DFT results

Calculations on AgNaSn<sub>2</sub>Cl<sub>6</sub> in #146 with DFT (PBEsol) yield a low-frequency dielectric constant of 18. Calculations on Ag<sub>2</sub>AsPN<sub>4</sub> in #82 with DFT (PBEsol) yield a low-frequency dielectric constant of 12. With DFT (PBEsol), we obtain for Co<sub>2</sub>P<sub>2</sub>SeS in #4 a low-frequency dielectric constant of 29. Calculations on CuInGeS<sub>4</sub> in #82 (+3% biaxial strain parallel to (100)) with r2SCAN meta-GGA yield a low-frequency dielectric constant of 10. With DFT (PBEsol), we obtain for Ag2H6N2IBr in Pm a low-frequency dielectric constant of 7. With DFT (PBEsol), we obtain for Zn<sub>2</sub>GeSe<sub>4</sub> in #121 a low-frequency dielectric constant of 11. Calculations on CsGeH<sub>3</sub> in #160 with DFT (PBEsol) yield a low-frequency dielectric constant of 11. Calculations on In<sub>2</sub>Al<sub>3</sub>As<sub>3</sub>P<sub>2</sub> in #44 with r2SCAN meta-GGA yield a low-frequency dielectric constant of 11.